Simulation summary

- a-GaZnO (Ga:Zn = 1:5), Zn atom (bonded to 4 O; 3.25 Å from the defect) at an O vacancy (charge 0; the missing O was bonded to 4 Zn; nearest metals Zn at 1.5 Å, Zn at 1.8 Å, Zn at 1.9 Å, Zn at 2.5 Å and Zn at 3.3 Å): HSE06 on r2SCAN geometries (remark: such values missed their lab check; a learned potential made the glass) ⁶⁷Zn NQCC (C_Q) 28.6 MHz